First-principles data

crystal	symmetry	system	theory	mean distance to the nearest neighbour [Å]	height between the outermost atoms [Å]	lattice constant a [Å]	lattice constant b [Å]
orthorhombic MoVS4	Pmma, no. 51	two-dimensional crystal, 1 layer thick	PBE+D3(BJ)	2.357	3.069	3.151	5.472